Computed values

ScAlN2 (P-4m2), -2% biaxial strain in the (001) plane
functional: hybrid DFT (HSE06)
computed direct gap Eg,dir: 4.296 eV

gamma-tellurium dioxide, -3.6% uniaxial strain along [100]
functional: HSE06+BSE
589 nm refractive index with excitonic contributions included: 2.444
experiment: unstrained TeO2 (phase not stated): refractive index = 2.35 (visible)

Ti3Se2 (I4/mmm)
functional: HSE06+D3(BJ)
computed band gap: 0.0 eV

MgSrNBr (R-3m)
functional: TASK
computed direct gap Eg,dir: 3.844 eV